First-principles data

Compound  Space group  System  Theory  Remark  Result
monoclinic hafnium oxide  P21/c  (In_Hf–F_O) defect complex, O site surrounded by 3 Hf atoms averaging 2.08 Å away, m_tot(q = +1) = 1 μB, m_tot(q = 0) = 0 μB  HISS  from an extrapolated curve; such values missed their lab check  Franck–Condon energy E_FC in final charge state +1, from the ground-state geometry of initial charge state 0 1.35 eV; S (q = +1, from the q = 0 geometry) 42
indium gallium oxide (amorphous, 1 In per 5 Ga)  -  O atom (bonded to 3 Ga; 2.95 Å from the defect) at interstitial H (charge +1; as a hydroxyl; nearest metals Ga at 2.4 Å, Ga at 2.5 Å, Ga at 2.6 Å, In at 2.8 Å and Ga at 2.8 Å)  DFT (r2SCAN)  not checked against measurements; a learned potential made the glass; without the cell's charged background, about 0.2 eV higher per unit of positive charge; with the core hole its sign may differ  O 1s BE shift (initial state only) vs. mean O BE of the defect-free film 0.76 eV; initial-state O 1s core-level shift (CLS) from the same atom's binding energy in the pristine structure 0.20 eV
adsorbed AlF3 on Al-terminated Al3Ta(110) carrying 8.6 pre-adsorbed C per nm²  -  1.4 nm² of surface per periodic cell  rev-vdW-DF2  this method missed its lab check on clean surfaces; the surface itself rearranges; the layer rearranges into a lower form than its reference; the layer has a lower arrangement that the search missed; may include a further rebuilding of the surface  binding energy to the surface (negative if bound) -2.94 eV
wurtzite GaN  P63mc  Be on Ga's site next to interstitial Be, charge +1, Cs symmetry, local vibrational mode: the 4th highest of 10, mostly of atoms other than the defect's Be and Be, in a phonon gap  DFT (r2SCAN)  its lab check passed, but had no case like this  harmonic frequency 510 cm-1
fragmentation of surface-bound Ti(CH3)Cl3 into TiCl3 and CH3 adsorbates on Al-terminated Al3Ti(110) after preadsorption of 17.1 × 10¹⁴ H atoms/cm²  -  1.4 nm² of surface per periodic cell  RPBE//rev-vdW-DF2  the saddle has no imaginary mode on a rigid slab; the layer rearranges into a higher form than its reference, and a lower one may exist; the search may have missed a lower arrangement of the layer; it binds differently on the clean surface  transition-state energy relative to that on the clean surface, both referenced to the gas phase 0.81 eV
HZO (HfZrO4)  Pc  (W_Hf–Sc_Hf) defect complex, polar orthorhombic phase, Hf and Zr in alternate (001) planes, charge 0, spin 1/2, about C1 symmetry, nucleus: W with 7 O at 1.94 to 2.23 Å, part of the defect and with the most spin  PBEsol on HSE06 geometries  transition-metal guests' couplings missed their lab check; much of the isotropic part may be the PAW potential's error; the PAW potential made test molecules' isotropic parts too large; the orbital term is left out, and may be large; the isotropic part lacks core polarization  isotropic hyperfine parameter a for ¹⁸³W -112 MHz
OH-terminated α-Al2O3(0001) with 15.3 bridging OH nm⁻²  -  band of the bend of OH bonded to two Al and Hf (mixed with the bend of OH bonded to two Al; the lower in wavenumber of 2 such; 2 modes per cell) at the reacting site before the step O-H* + (O)2HfCl2* → (O)3HfCl* + HCl (earlier: HfCl4 binds at O-H and loses Cl as HCl, then the grafted group loses Cl as HCl to another O-H), cell covering 1.4 square nanometres  rev-vdW-DF2  not checked against measurements  infrared band strength per cell for out-of-plane polarisation 0.0 km/mol
titanium dioxide (TiO2)  P42/mnm  rutile-type, tension parallel to [110] (other stress components fully relaxed)  DFT (r2SCAN)  past the first instability in r2SCAN  d(Ti–O) of the most stretched bond at tensile strain ε = 1% 2.002 Å; d(Ti–O) of the most stretched bond at tensile strain ε = 2.5% 2.036 Å; d(Ti–O) of the most stretched bond at tensile strain ε = 5% 2.098 Å; d(Ti–O) of the most stretched bond at tensile strain ε = 7.5% 2.166 Å; d(Ti–O) of the most stretched bond at tensile strain ε = 10% 2.240 Å; d(Ti–O) of the most stretched bond at tensile strain ε = 12.5% 2.320 Å